DFT results

6R-TaSe2 (R3m), +1% uniaxial strain along [11-20], other dimensions held
functional: r2SCAN+D3(BJ)
mean distance to the nearest neighbour: 2.590 Å
shortest distance from Ta to its first shell of neighbours: 2.587 Å
longest distance from Ta to its first shell of neighbours: 2.601 Å

AuIF$_6$ (Immm, No. 71)
functional: PBEsol
hole mass (harmonic mean over directions): 0.478 m_e

SnGe5SeTe5 (Cm), +3% uniaxial strain along [001]
functional: r²SCAN
remark: doubtful: the cells may differ in a second way, such as a distortion that only some of them made, so their differences needn't come from the stated change
calculated band gap: 0.59 eV

RbCo2Se2 (I4/mmm)
functional: HSE06
calculated band gap: 0.00 eV

NaCrS$_2$ (P$\bar{3}$m1, No. 164)
functional: LC-ωPBE
largest spin moment on one atom: 3.002 μB
experimental value: NaCrS2 (R-3m): ordered moment = 2.48 μB (for Cr, powder neutron diffraction)

Mg$_5$Ag$_6$In (Immm, No. 71)
functional: HISS
volume: 18.6 Å³/atom

In7Sn2 (P-31m)
functional: r²SCAN
density of states within about 0.2 eV of the Fermi level: 0.535 states/eV per atom

Fe$_9$Al$_2$In (P$\bar{3}$m1, No. 164)
functional: r²SCAN
density of states within about 0.4 eV of the Fermi level: 0.515 states/eV per atom
spin polarisation near the Fermi level: -42.74 %
elastic constant C11: 267.8 GPa
elastic constant C12: 110.2 GPa
elastic constant C13: 70.80 GPa
elastic constant C33: 311.2 GPa